First-principles data

Tl2HgSnSe4 (I-42m) was studied in perturbation theory (r2SCAN), where its clamped-ion permittivity ε∞ used for AMSET transport calculations equals 9.3. Within perturbation theory (r2SCAN), Li2SrSiO4 (P3121) is found to have a clamped-ion permittivity ε∞ used for AMSET transport calculations of 2.8. Cu2BeGeS4 (I-4) (temperature: 600, bands: hse06, carriers: electrons, doping: 19) was studied in perturbation theory (r2SCAN), where its clamped-ion permittivity ε∞ used for AMSET transport calculations equals 7.9. Within perturbation theory (r2SCAN), Be2PbGeAs4 (I-4) is found to have a clamped-ion permittivity ε∞ used for AMSET transport calculations of 14.4. cubic gallium monoarsenide was studied in perturbation theory (r2SCAN), where its clamped-ion permittivity ε∞ used for AMSET transport calculations equals 11.5. Y3GaO6 (Cmc21) was studied in perturbation theory (r2SCAN), where its clamped-ion permittivity ε∞ used for AMSET transport calculations equals 3.8. Cu2GaBSe4 (I-4) was studied in perturbation theory (r2SCAN), where its clamped-ion permittivity ε∞ used for AMSET transport calculations equals 9.0. Within perturbation theory (r2SCAN), Ga4SnO8 (C2/m) is found to have a clamped-ion permittivity ε∞ used for AMSET transport calculations of 3.6. Within perturbation theory (r2SCAN), Cs2Te3 (Cmc21) is found to have a clamped-ion permittivity ε∞ used for AMSET transport calculations of 7.5. Sr3Ge2P4 (P21/c) was studied in perturbation theory (r2SCAN), where its clamped-ion permittivity ε∞ used for AMSET transport calculations equals 8.7. NaSrAs (P-62m) was studied in perturbation theory (r2SCAN), where its clamped-ion permittivity ε∞ used for AMSET transport calculations equals 7.3. Cd2Sn2SbP3 (C2) was studied in perturbation theory (r2SCAN), where its clamped-ion permittivity ε∞ used for AMSET transport calculations equals 12.5. SrAlSiN3 (P21) was studied in perturbation theory (r2SCAN), where its clamped-ion permittivity ε∞ used for AMSET transport calculations equals 4.6. Within perturbation theory (r2SCAN), stannite-type CuZn2GaSe4 (temperature: 600, bands: hse06, carriers: holes, doping: 19) is found to have a clamped-ion permittivity ε∞ used for AMSET transport calculations of 7.7. Sc2TeSe2 (Immm) was studied in perturbation theory (r2SCAN), where its clamped-ion permittivity ε∞ used for AMSET transport calculations equals 9.5. MgZn3S4 (P-43m) was studied in perturbation theory (r2SCAN), where its clamped-ion permittivity ε∞ used for AMSET transport calculations equals 5.0.